First-principles data

| Crystal | Space group | System | Theory | Remark | E_form [eV] |
|---|---|---|---|---|---|
| tetragonal CaLa6Te8 | I4/mmm | neutral hydrogen at an interstitial site (H_i), 30-atom supercell, elemental reference states | mBEEF | doubtful: it includes the strain energy of another functional's geometry | -0.01 |
| orthorhombic NbTe5 | Cmcm | neutral tellurium vacancy (VTe) (6-fold site), Nb-rich limit, 36-atom supercell | rev-vdW-DF2 | doubtful: it includes the strain energy of another functional's geometry | 0.29 |
| orthorhombic Ti2VMo5N4 | Pmm2 | neutral titanium vacancy (Vac_Ti) (site 2 of 2), 24-atom supercell, elemental reference states | PET-OMat-S (machine-learned potential) | - | 3.01 |
| tetragonal RbTlClBr | P4/mmm | neutral bromine interstitial (Br_i), 32-atom supercell, elemental reference states | r2SCAN+rVV10 | - | 0.20 |
| tetragonal Ti2AlSn | P4/mmm | neutral aluminum-on-tin antisite defect (AlSn), 32-atom supercell, elemental reference states | PET-OMAD-S (machine-learned potential) | - | -0.17 |
| tetragonal MgLa2YCo | P4/mmm | neutral cobalt-on-lanthanum antisite defect (CoLa), 30-atom supercell, elemental reference states | r2SCAN | - | 1.85 |
| cubic ZnCr2Te4 | Fd-3m | neutral zinc interstitial (Zn_i), 28-atom supercell, elemental reference states | PBEsol | - | 1.28 |
| InGaAl3N5 | Imm2 | neutral In-on-Al antisite (site 1 of 3), 50-atom cell, from the pure elements | PET-OMat-S+D3(BJ) (machine-learned potential) | - | 3.24 |